Computed values

Task: estimate the r2SCAN with HSE06 band edges result for silver replacing aluminum in ordered Ga0.25Al0.75P (space group P-43m) (an ordered alloy, in the growth that favours it most, with chemical potentials relative to the elements of 0 eV for Ag and -1.42 eV for Al) (remark: the defect may not keep this charge in a larger cell; not checked against measurements).
Answer: formation energy with Fermi level at valence band top (charge +2) 2.61 eV